DFT results

1. W_Si in PtSi(011) (Si termination, depth 1.9 Å), lattice constants ordered b < a < c: rev-vdW-DF2 perpendicular height of tungsten measured from the outermost atoms of the clean surface -1.96 Å, W offset from the lattice site 0.69 Å, shortest d(W–Si) 2.42 Å, shortest d(W–Pt) 2.59 Å, QTAIM charge of W 0.76 e, maximum displacement of the host atoms 1.13 Å